MoN3Nb2 in P-62m by optB88-vdW (remark: doubtful: it includes the strain energy of another functional's geometry) -> formation energy -1.06 eV per atom
CoInO3 in P6_3/mmc by r²SCAN (remark: doubtful: it includes the strain energy of another functional's geometry) -> formation energy -1.42 eV per atom
N3Sc2Y in C2/m by PET-MAD-S 1.6 (machine-learned potential) -> formation energy -2.09 eV per atom
cadmium ferrite in I4_1/amd by PBE+U -> formation energy -1.63 eV per atom; vs experiment: CdFe2O4 (Fd-3m): formation enthalpy -1065 kJ/mol, or -1.5769 eV/atom (298 K)
BGa2InN4 in Pm by PW91 (remark: doubtful: it includes the strain energy of another functional's geometry) -> formation energy -0.17 eV per atom
AsHg2RbSe in I-4m2 by GGA-PBEsol -> formation energy -0.31 eV per atom
ordered PdSi0.25Ge0.75 in Pm by GGA-PBE -> formation energy -0.46 eV per atom
BiGeSb3Te7 in P3m1 by rev-vdW-DF2 -> formation energy -0.14 eV per atom
Cl2P2ScTa in R-3m by GGA-PBE -> formation energy -0.48 eV per atom
Li2TaNbO6 in R3, R3 order with 40% unlike pairs by GGA-PBEsol (remark: doubtful: it includes the strain energy of another functional's geometry) -> formation energy -2.60 eV per atom
BaAl2HfO6 in P4/mmm by GGA-PBE -> formation energy -2.82 eV per atom
O5RuW in Pmma by DFT-LDA (remark: doubtful: it includes the strain energy of another functional's geometry) -> formation energy -1.91 eV per atom